DFT results

When PdRhTeO$_{6}$ in P$\bar{3}$1c is calculated with r2SCAN, the average Bader volume per Pd atom is 13.4 Å³, the average Bader volume per Rh atom is 11.1 Å³, the average Bader volume per Te atom is 8.9 Å³ and the average Bader volume per O atom is 11.4 Å³.
When TaW$_{5}$Mo$_{3}$ in P$\bar{1}$ is calculated with r2SCAN, the average Bader volume per Ta atom is 14.4 Å³, the average Bader volume per W atom is 16.8 Å³ and the average Bader volume per Mo atom is 15.3 Å³.
When MgRh$_{2}$Se$_{4}$ in Fd$\bar{3}$m is calculated with r2SCAN, the average Bader volume per Mg atom is 7.2 Å³, the average Bader volume per Rh atom is 15.7 Å³ and the average Bader volume per Se atom is 27.8 Å³.
When Sr$_{3}$La$_{4}$O$_{9}$ in Cc is calculated with r2SCAN, the average Bader volume per Sr atom is 16.6 Å³, the average Bader volume per La atom is 18.6 Å³ and the average Bader volume per O atom is 15.2 Å³.
When V12Co3Ni in Pmmm is calculated with r2SCAN, the average Bader volume per V atom is 11.1 Å³, the average Bader volume per Co atom is 16.1 Å³ and the average Bader volume per Ni atom is 15.8 Å³.
We ran r2SCAN on LaGeBO5 in P31 and found that its average Bader volume per La atom is 18.2 Å³, its average Bader volume per Ge atom is 8.0 Å³, its average Bader volume per B atom is 1.2 Å³ and its average Bader volume per O atom is 14.0 Å³.
When Na$_{4}$Al$_{3}$Ge$_{3}$O$_{12}$I sodalite is calculated with r2SCAN, the average Bader volume per Na atom is 9.5 Å³, the average Bader volume per Al atom is 3.6 Å³, the average Bader volume per Ge atom is 8.0 Å³, the average Bader volume per O atom is 20.0 Å³ and the average Bader volume per I atom is 69.2 Å³.
We ran r2SCAN on Ba$_{4}$SrB$_{3}$N$_{6}$ in Im$\bar{3}$m and found that its average Bader volume per Ba atom is 26.0 Å³, its average Bader volume per Sr atom is 16.0 Å³, its average Bader volume per B atom is 4.1 Å³ and its average Bader volume per N atom is 20.6 Å³.
We ran r2SCAN on Sr2YPt9 in R-3m and found that its average Bader volume per Sr atom is 16.2 Å³, its average Bader volume per Y atom is 15.6 Å³ and its average Bader volume per Pt atom is 19.9 Å³.
We ran r2SCAN on Ta5Mo4Ir in P4/mmm and found that its average Bader volume per Ta atom is 14.9 Å³, its average Bader volume per Mo atom is 17.6 Å³ and its average Bader volume per Ir atom is 20.6 Å³.
We ran r2SCAN on KLi$_{2}$Cu$_{2}$As$_{2}$ in R$\bar{3}$m and found that its average Bader volume per K atom is 21.8 Å³, its average Bader volume per Li atom is 3.6 Å³, its average Bader volume per Cu atom is 19.2 Å³ and its average Bader volume per As atom is 32.4 Å³.
When NbMnSi in P4/nmm is calculated with r2SCAN, the average Bader volume per Nb atom is 14.9 Å³, the average Bader volume per Mn atom is 11.2 Å³ and the average Bader volume per Si atom is 16.4 Å³.
When Ca3Zn2Sb4 in C2/m is calculated with r²SCAN+rVV10, the average Bader volume per Ca atom is 15.1 Å³, the average Bader volume per Zn atom is 17.7 Å³ and the average Bader volume per Sb atom is 39.7 Å³.
We ran r2SCAN on CeMg$_{5}$Ru$_{2}$ in P4$_{2}$/ncm and found that its average Bader volume per Ce atom is 22.8 Å³, its average Bader volume per Mg atom is 9.3 Å³ and its average Bader volume per Ru atom is 48.6 Å³.
We ran r2SCAN on TbAg2O4 in C2/c and found that its average Bader volume per Ag atom is 14.2 Å³, its average Bader volume per Tb atom is 13.4 Å³ and its average Bader volume per O atom is 11.7 Å³.
When TlAgCuBr3 in P21/m is calculated with r²SCAN+rVV10, the average Bader volume per Tl atom is 30.0 Å³, the average Bader volume per Ag atom is 19.8 Å³, the average Bader volume per Cu atom is 13.6 Å³ and the average Bader volume per Br atom is 31.5 Å³.
We ran r2SCAN on ScNb$_{2}$Ga$_{2}$ in P4/mbm and found that its average Bader volume per Sc atom is 11.6 Å³, its average Bader volume per Nb atom is 19.2 Å³ and its average Bader volume per Ga atom is 19.1 Å³.
When LaMgRhSn2 in P4/nmm is calculated with r2SCAN, the average Bader volume per La atom is 24.3 Å³, the average Bader volume per Mg atom is 8.3 Å³, the average Bader volume per Rh atom is 22.9 Å³ and the average Bader volume per Sn atom is 32.8 Å³.
We ran r2SCAN on Sc4In3Sn in Pmma and found that its average Bader volume per Sc atom is 14.1 Å³, its average Bader volume per In atom is 30.1 Å³ and its average Bader volume per Sn atom is 32.3 Å³.
We ran r2SCAN on Zn(IO3)2 in P21 and found that its average Bader volume per Zn atom is 8.8 Å³, its average Bader volume per I atom is 16.5 Å³ and its average Bader volume per O atom is 15.3 Å³.
We ran r2SCAN on Y$_{2}$Ni$_{2}$Si in C2/c and found that its average Bader volume per Y atom is 15.6 Å³, its average Bader volume per Ni atom is 18.1 Å³ and its average Bader volume per Si atom is 21.2 Å³.
We ran r²SCAN+rVV10 on C$_{6}$H$_{4}$Cl$_{3}$CsN$_{2}$O$_{3}$ in P2$_{1}$/m and found that its average Bader volume per Cs atom is 35.7 Å³, its average Bader volume per C atom is 7.6 Å³, its average Bader volume per O atom is 18.3 Å³, its average Bader volume per N atom is 15.6 Å³, its average Bader volume per H atom is 2.4 Å³ and its average Bader volume per Cl atom is 28.4 Å³.
We ran r2SCAN on Na$_{2}$ZnSi$_{2}$O$_{6}$ in C2/c and found that its average Bader volume per Na atom is 9.1 Å³, its average Bader volume per Zn atom is 11.4 Å³, its average Bader volume per Si atom is 2.8 Å³ and its average Bader volume per O atom is 18.1 Å³.
We ran r2SCAN on HfNi$_{2}$Pt in Cmcm and found that its average Bader volume per Hf atom is 11.9 Å³, its average Bader volume per Ni atom is 12.2 Å³ and its average Bader volume per Pt atom is 19.1 Å³.